{"compound": "tetragonal ScCuSe2", "space_group": "No. 113", "system": "on the lattice of ScCuS2", "method": "DFT (r2SCAN)", "average nearest-neighbor distance [Å]": 2.467, "mean Se-site bond distance (CN = 5) [Å]": 2.534}
{"compound": "trigonal SnGeSi", "space_group": "No. 164", "system": "+1.8% shear strain between [11-20] and [1-100]", "method": "DFT (r2SCAN)", "average nearest-neighbor distance [Å]": 2.462, "shortest Ge–neighbor distance in the first coordination shell [Å]": 2.400, "maximum distance from Ge to its first-shell neighbors [Å]": 2.597}
{"compound": "ZnAl2SeTe3", "space_group": "P1", "system": "-2.25% uniaxial strain along [001], other dimensions held", "method": "DFT (r2SCAN)", "average nearest-neighbor distance [Å]": 2.510, "shortest Te–neighbor distance in the first coordination shell [Å]": 2.603, "maximum distance from Te to its first-shell neighbors [Å]": 2.645}
{"compound": "rhombohedral Lu2InSe", "space_group": "No. 166", "system": "on the lattice of Sc2InSe", "method": "DFT (r2SCAN)", "average nearest-neighbor distance [Å]": 2.791, "mean Lu-site bond distance (CN = 3) [Å]": 2.724}
{"compound": "cubic MgHf3N4", "space_group": "No. 221", "system": "+2.4% shear strain between [001] and [110]", "method": "DFT (r2SCAN)", "average nearest-neighbor distance [Å]": 2.243, "shortest N–neighbor distance in the first coordination shell [Å]": 2.243, "maximum distance from N to its first-shell neighbors [Å]": 2.243}
{"compound": "cubic SrCaAgAs", "space_group": "No. 216", "system": "on the lattice of SrCaAgSb", "method": "hybrid DFT (HSE06)", "average nearest-neighbor distance [Å]": 3.368, "mean As-site bond distance (CN = 8) [Å]": 3.368}
{"compound": "orthorhombic Cs2PdSe2", "space_group": "No. 71", "system": "on the lattice of Cs2PdS2", "method": "DFT (r2SCAN)", "average nearest-neighbor distance [Å]": 2.886, "mean Se-site bond distance (CN = 2) [Å]": 2.471}
{"compound": "monoclinic Ba2MgTeO6", "space_group": "No. 12", "system": "on the lattice of Sr2MgTeO6", "method": "hybrid DFT (HSE06)", "average nearest-neighbor distance [Å]": 2.095, "mean Ba-site bond distance (CN = 12) [Å]": 2.800}
{"compound": "CoPtAl5", "space_group": "Cm", "system": "on the lattice of CoNiAl5", "method": "DFT (r2SCAN)", "average nearest-neighbor distance [Å]": 2.503, "mean Pt-site bond distance (CN = 12) [Å]": 2.718}
{"compound": "tetragonal Al2CS", "space_group": "No. 115", "system": "+6.75% shear strain between [001] and [110]", "method": "DFT (r2SCAN)", "average nearest-neighbor distance [Å]": 2.050, "shortest S–neighbor distance in the first coordination shell [Å]": 2.309, "maximum distance from S to its first-shell neighbors [Å]": 2.390}
{"compound": "BaAu2B2", "space_group": "I4/mmm", "system": "on the lattice of BaRh2B2", "method": "DFT (r2SCAN)", "average nearest-neighbor distance [Å]": 2.450, "mean Au-site bond distance (CN = 4) [Å]": 2.242}
{"compound": "trigonal CaSc2Te3", "space_group": "No. 164", "system": "on the lattice of CaY2Te3", "method": "DFT (r2SCAN)", "average nearest-neighbor distance [Å]": 3.076, "mean Sc-site bond distance (CN = 6) [Å]": 3.056}
{"compound": "K2S", "space_group": "Fm-3m", "system": "+3% uniaxial strain along [111], other dimensions held", "method": "DFT (PBEsol)", "average nearest-neighbor distance [Å]": 3.196, "shortest S–neighbor distance in the first coordination shell [Å]": 3.196, "maximum distance from S to its first-shell neighbors [Å]": 3.259}
{"compound": "trigonal Ba3SSe2", "space_group": "No. 164", "system": "on the lattice of Pb3SSe2", "method": "DFT (PBEsol)", "average nearest-neighbor distance [Å]": 3.005, "mean Ba-site bond distance (CN = 6) [Å]": 3.018}
{"compound": "Ba4SbTe2Cl", "space_group": "I4/mmm", "system": "on the lattice of Sr4SbTe2Cl", "method": "hybrid DFT (HSE06)", "average nearest-neighbor distance [Å]": 3.298, "mean Ba-site bond distance (CN = 6) [Å]": 3.314}
{"compound": "fluorite-type LuH2", "space_group": "No. 225", "system": "+4.5% shear strain between [001] and [110]", "method": "DFT (r2SCAN)", "average nearest-neighbor distance [Å]": 2.140, "shortest Lu–neighbor distance in the first coordination shell [Å]": 2.140, "maximum distance from Lu to its first-shell neighbors [Å]": 2.186}
{"compound": "hexagonal SrAgSb", "space_group": "No. 186", "system": "on the lattice of CaAgSb", "method": "DFT (r2SCAN)", "average nearest-neighbor distance [Å]": 2.916, "mean Sr-site bond distance (CN = 14) [Å]": 3.427}
{"compound": "orthorhombic ordered Ga2.5Al0.5P2Bi", "space_group": "No. 25", "system": "on the lattice of Ga5AlP4Sb2", "method": "DFT (r2SCAN)", "average nearest-neighbor distance [Å]": 2.411, "mean Bi-site bond distance (CN = 4) [Å]": 2.625}
{"compound": "monoclinic WTi2C3", "space_group": "No. 8", "system": "on the lattice of WMo2C3", "method": "DFT (r2SCAN)", "average nearest-neighbor distance [Å]": 2.153, "mean Ti-site bond distance (CN = 6) [Å]": 2.209}
{"compound": "monoclinic Sr2SnPbSi", "space_group": "No. 6", "system": "+2.4% biaxial strain in the (010) plane, other dimensions held", "method": "DFT (r2SCAN)", "average nearest-neighbor distance [Å]": 3.002, "shortest Pb–neighbor distance in the first coordination shell [Å]": 2.739, "maximum distance from Pb to its first-shell neighbors [Å]": 2.740}
{"compound": "orthorhombic ordered Hg0.25Cd0.75O", "space_group": "No. 47", "system": "on the lattice of MnCd3O4", "method": "DFT (r2SCAN)", "average nearest-neighbor distance [Å]": 2.296, "mean Hg-site bond distance (CN = 6) [Å]": 2.356}
{"compound": "In3Ga3P4Sb2", "space_group": "P3m1", "system": "+1.5% shear strain between [11-20] and [1-100]", "method": "DFT (r2SCAN)", "average nearest-neighbor distance [Å]": 2.494, "shortest Ga–neighbor distance in the first coordination shell [Å]": 2.357, "maximum distance from Ga to its first-shell neighbors [Å]": 2.654}
{"compound": "Ga2SnPbSe2", "space_group": "Cm", "system": "on the lattice of Ga2SnGeSe2", "method": "rVV10", "remark": "doubtful", "average nearest-neighbor distance [Å]": 2.594, "mean Pb-site bond distance (CN = 4) [Å]": 2.814}
{"compound": "Zr2InN MAX phase", "system": "+2% biaxial strain in the (11-20) plane, other dimensions held", "method": "DFT (r2SCAN)", "average nearest-neighbor distance [Å]": 2.511, "shortest Zr–neighbor distance in the first coordination shell [Å]": 2.286, "maximum distance from Zr to its first-shell neighbors [Å]": 2.312}